- monoclinic SnZrSe2Te2 (space group P2/m): LAK (remark: doubtful: it includes the strain energy of another functional's geometry) formation enthalpy -0.66 eV atom⁻¹
- Ni2AgSn6 (space group C2/m): SevenNet-l3i5 (machine-learned potential) formation enthalpy -0.07 eV atom⁻¹
- trigonal indium gallium aluminum nitride (In5Ga2AlN8) (space group P3m1): LDA (remark: doubtful: it includes the strain energy of another functional's geometry) formation enthalpy -0.62 eV atom⁻¹
- monoclinic intermetallic CoAu2CuSn2 (space group C2/m): r²SCAN (remark: doubtful: it includes the strain energy of another functional's geometry) formation enthalpy 0.03 eV atom⁻¹
- rhombohedral Ge2Se3 (space group R-3): HSE06 (remark: doubtful: it includes the strain energy of another functional's geometry) formation enthalpy -0.01 eV atom⁻¹
- tetragonal intermetallic Ag6HgGa (space group P4/mmm): vdW-DF3-opt2 formation enthalpy 0.00 eV atom⁻¹
- tetragonal zinc tantalum oxide (ZnTa2O6) (space group P42/mnm): LDA (remark: doubtful: it includes the strain energy of another functional's geometry) formation enthalpy -2.87 eV atom⁻¹
- tetragonal intermetallic EuNiPb3 (space group I4mm): PET-OMat-S (machine-learned potential) formation enthalpy -0.22 eV atom⁻¹
- trigonal zirconium platinum selenide (ZrPt2Se6) (space group P-31m): SCAN (remark: doubtful: it includes the strain energy of another functional's geometry) formation enthalpy -0.77 eV atom⁻¹
- AgVF6 (space group R-3): TM formation enthalpy -2.35 eV atom⁻¹
- tetragonal intermetallic Mg2GdLi (space group I4/mmm): HSE06 formation enthalpy 0.01 eV atom⁻¹
- tetragonal CrHf4C2N3 (space group I4mm): r²SCAN (remark: not the ground state) formation enthalpy -1.42 eV atom⁻¹
- orthorhombic Al2Li2SeS3 (space group Amm2), P1 ordering, 50% unlike pairs: HSE06 formation enthalpy -1.23 eV atom⁻¹
- tetragonal NbGeO4 (space group I-4): HSE06 formation enthalpy -1.87 eV atom⁻¹
- rhombohedral intermetallic SrRuCuZn (space group R3m): HSE06 formation enthalpy 0.07 eV atom⁻¹
- monoclinic TiHfS2Se2 (space group P2/m): SevenNet-0 (machine-learned potential) (remark: doubtful: it includes the strain energy of another functional's geometry) formation enthalpy -1.32 eV atom⁻¹
- orthorhombic ordered SnS0.5Se1.5 (space group Pmm2): vdW-DF-C09 (remark: doubtful: it includes the strain energy of another functional's geometry) formation enthalpy -0.26 eV atom⁻¹
- orthorhombic intermetallic Zr2CoNi (space group Amm2): GAM formation enthalpy -0.18 eV atom⁻¹
- rhombohedral CdAsP (space group R3m): HSE06 (remark: doubtful: it includes the strain energy of another functional's geometry) formation enthalpy 0.21 eV atom⁻¹
- Mg3HgZnSe5 (space group R3m): r²SCAN formation enthalpy -1.08 eV atom⁻¹
- IrGa2Al6 (space group P-62m): mBEEF formation enthalpy -0.32 eV atom⁻¹
- trigonal Ga3PAs2 (space group P-3m1): r2SCAN+D3(BJ) (remark: doubtful: it includes the strain energy of another functional's geometry) formation enthalpy -0.07 eV atom⁻¹
- tetragonal Sc5SbBi4 (space group I4/m): HSE06 (remark: doubtful: it includes the strain energy of another functional's geometry) formation enthalpy -0.92 eV atom⁻¹
- rhombohedral SrSiF6 (space group R-3): PBEsol formation enthalpy -3.50 eV atom⁻¹